At the HSE06 level, ScIn intermetallic [P4/mmm, no. 123] shows a density of states within about 0.4 eV of the Fermi energy of 0.620 states/eV per atom.